DFT results

## amorphous InGaZnO4 of low density (5.53 g/cm³), O atom (bonded to 2 Ga and 1 Zn; 3.30 Å from the defect) at interstitial H (charge -1; as a hydroxyl; nearest metals Ga at 2.6 Å, Ga at 2.7 Å, Zn at 2.8 Å, In at 2.9 Å and In at 3.0 Å)
LAK on r2SCAN geometries results
remark: such values missed their lab check; a learned potential made the glass; metals trap two of the electrons, and in HSE06 such forms are almost never as stable as charge +1; includes a lasting rearrangement of the glass
¹⁷O quadrupolar coupling constant C_Q: 4.92 MHz

## non-crystalline In2O3, O atom (bonded to 3 In; 3.13 Å from the defect) at interstitial H (charge -1; as a hydroxyl; nearest metals In at 2.9 Å, In at 2.9 Å, In at 2.9 Å, In at 3.0 Å and In at 3.0 Å)
r²SCAN results
remark: such values missed their lab check; a learned potential made the glass; it may ionize in a larger cell; metals trap two of the electrons, and in HSE06 such forms are almost never as stable as charge +1; includes a lasting rearrangement of the glass
¹⁷O quadrupolar coupling constant C_Q: 5.46 MHz
EFG asymmetry parameter η: 0.72